DFT results

Formula, System, Functional, Remark, Result
gaseous BMe2(NSi2H6), name: (disilylamino)dimethylborane, ωB97X-D3(BJ), -, ZPE 3.727 eV
gaseous GeCl3(NHMe), name: trichloro(methylamino)germane, ωB97X-D3(BJ), -, ZPE 1.617 eV
gaseous Ni(C2H4)(CO)3⁺, "doublet, cation of: tricarbonyl(ethylene)nickel", ωB97X-D3(BJ), -, ZPE 2.107 eV
gaseous TaCl5, name: tantalum pentachloride, ωB97X-D3(BJ), -, ZPE 0.183 eV; harmonic wavenumber of the lowest-frequency vibration 62 cm⁻¹; harmonic wavenumber of the highest-frequency mode 425 cm⁻¹
gaseous GaBr3(OMe2)⁻, "doublet, in loosely held pieces, anion of: tribromo(dimethyl ether)gallium", ωB97X-D3(BJ), -, ZPE 2.265 eV
gaseous C6H5F, name: fluorobenzene, ωB97X-D3(BJ), -, ZPE 2.534 eV
gaseous WCl5(NEtMe)⁺, "doublet, cation of: pentachloro(ethylmethylamido)tungsten", ωB97X-D3(BJ), the ion is at best metastable, ZPE 3.229 eV
gaseous Al(CF3)⁻, "doublet, anion of: (trifluoromethyl)aluminium", ωB97X-D3(BJ), -, ZPE 0.329 eV; harmonic wavenumber of the lowest-frequency vibration 148 cm⁻¹; harmonic wavenumber of the highest-frequency mode 1128 cm⁻¹
gaseous RuI2(CO)⁺, "doublet, cation of: carbonyldiiodoruthenium", ωB97X-D3(BJ), a ground state's spin is unsure, ZPE 0.278 eV; harmonic wavenumber of the lowest-frequency vibration 63 cm⁻¹; harmonic wavenumber of the highest-frequency mode 2235 cm⁻¹
gaseous Zr(OEt), name: ethoxozirconium, ωB97X-D3(BJ), -, ZPE 1.914 eV
gaseous ClCN, name: cyanogen chloride, ωB97X-D3(BJ), -, ZPE 0.246 eV
gaseous GeCl2(OMe)⁻, "singlet, anion of: dichloro(methoxo)germanium", ωB97X-D3(BJ), -, ZPE 1.196 eV; harmonic wavenumber of the lowest-frequency vibration 72 cm⁻¹; harmonic wavenumber of the highest-frequency mode 3070 cm⁻¹